Computed values

Formula & Symmetry & System & Method & Remark & Principal ²⁹Si hyperfine value (smallest in size) [MHz] & Principal ²⁹Si hyperfine value (middle in size) [MHz] & Principal ²⁹Si hyperfine value (largest in size) [MHz] \\
\hline
α-quartz SiO$_2$ & P3$_2$21 & zirconium at the silicon position next to hafnium at the silicon position (ZrSi–HfSi), charge +1, spin 1/2, about C1 symmetry, nucleus: Si with 4 O at 1.59 to 1.63 Å, 3.53 Å from the atom with the most spin & HSE06 hybrid DFT & the isotropic part lacks core polarization & 2.04 & 3.01 & 3.36 \\
wurtzite AlN & P63mc & Si on Al's site next to Ti on Al's site, charge +1, spin 1/2, about C1 symmetry, nucleus: Si with 4 N at 1.75 to 1.78 Å, part of the defect, 3.19 Å from the atom with the most spin & HSE06 hybrid DFT & the isotropic part lacks core polarization & -18.4 & -19.1 & -22.4 \\
Si & - & substitutional selenium impurity next to a substitutional platinum impurity (SeSi–PtSi), charge +1, spin 1/2, about C1 symmetry, nucleus: Si with 4 Si at 2.35 to 2.36 Å, 3.87 Å from the atom with the most spin & HSE06 hybrid DFT & sensitive to the k-mesh; rough, as it's sensitive to the k-mesh; the isotropic part lacks core polarization & -29.6 & -31.2 & -45.3 \\
4H-SiC & P6$_3$mc & magnesium at the silicon position next to boron at the silicon position (MgSi–BSi), 4H polytype, charge -2, spin 1/2, on the quasi-cubic site of Si and the quasi-cubic site of Si, about C1 symmetry, nucleus: Si with 4 C at 1.87 to 1.90 Å, 1.87 Å from the atom with the most spin & HSE06 hybrid DFT & the isotropic part lacks core polarization & 31.4 & 32.3 & 34.2 \\
β-Si$_3$N$_4$ & P6$_3$/m & osmium at the silicon position (OsSi), charge +2, spin 1, about Cs symmetry, nucleus: Si with 4 N at 1.70 to 1.79 Å, 3.17 Å from the atom with the most spin & HSE06 hybrid DFT & the ground state is unsure; the isotropic part lacks core polarization & -1.05 & -1.30 & -3.79 \\
zinc-blende SiGe & - & tantalum at the silicon position (TaSi), an ordered alloy, charge -1, spin 1, about Td symmetry, nucleus: Si with 4 Ge at 2.39 to 2.40 Å, 3.96 Å from the atom with the most spin, mean of 12 alike & HSE06 hybrid DFT & the isotropic part lacks core polarization & -25.1 & -25.2 & -27.4 \\
zircon (ZrSiO$_4$) & - & oxygen monovacancy next to lanthanum at the zirconium position (VO–LaZr), charge +2, spin 1/2, about C1 symmetry, nucleus: Si with 4 O at 1.60 to 1.65 Å, 1.65 Å from the atom with the most spin & HSE06 hybrid DFT & the defect's images may have set the spin's place; the isotropic part lacks core polarization & 23.9 & 26.2 & 27.1 \\
α-Al$_2$O$_3$ & R$\bar{3}$c & zinc at the aluminum position next to silicon at the aluminum position (ZnAl–SiAl), charge -1, spin 1/2, about C1 symmetry, nucleus: Si with 3 O at 1.68 to 1.74 Å, part of the defect and with the most spin & HSE06 hybrid DFT & this charge is never the stable one; the isotropic part lacks core polarization & -2463 & -2463 & -2604 \\